Formula, Space group, Functional, Mean Ti Bader volume [Å3], Mean Pd Bader volume [Å3], Mean Pt Bader volume [Å3]
TiPd2Pt, Cmcm, DFT (r2SCAN), 9.3, 15.8, 18.7